Simulation summary

| Compound | Case | Theory | Remark | Voronoi spin population of the atom [electrons] | s-orbital spin population in the atom's PAW sphere [electrons] | p-projected spin magnetization within the atom's PAW sphere [electrons] | d-projected spin magnetization within the atom's PAW sphere [electrons] |
|---|---|---|---|---|---|---|---|
| ferroelectric orthorhombic hafnia | Zr–Sc complex (Zr_{Hf}–Sc_{Hf}), charge 0, spin 1/2, about C1 symmetry, nucleus: Sc with 7 O at 2.11 to 2.30 Å, part of the defect, 2.16 Å from the atom with the most spin | HSE06 | the electron may be partly the host's own | -0.010 | -0.001 | -0.002 | -0.010 |